First-principles data

Within PBEsol on HSE06 geometries, a Ge dangling bond (backed by three Ge) (charge -1; 1.1 Å into the Ge from the interface; nearest its centre are Ge at 0.0 Å, Ge at 2.5 Å and Ge at 2.6 Å) in a stack of GeO2/Ge(001) (remark: atoms' shifts narrowly missed their lab check; one small model of the interface) is found to have an initial-state shift in the 1s binding energy of one oxygen atom caused by the defect centered 3.3 Å away of -0.11 eV, an initial-state shift in the 1s binding energy of one oxygen atom caused by the defect centered 3.9 Å away of -0.16 eV, a defect-induced Ge 2p XPS binding energy shift in the initial-state approximation, averaged over 2 atoms located 4.0 Å from the center of the defect of -0.25 eV, an initial-state contribution to the defect-induced Ge 2p binding-energy shift ΔE_B of an individual atom 4.1 Å from the defect center (algebraically lower of 2 distinct shifts at that distance) of -0.23 eV, a defect-induced initial-state Ge 2p binding-energy shift for one atom 4.1 Å from the defect center (higher-valued of 2 site types at that distance) of -0.16 eV and an initial-state ΔBE(Ge 2p) due to the defect (avg. of 2 atoms, lower ΔBE of 2 site types 4.2 Å from defect center) of -0.24 eV.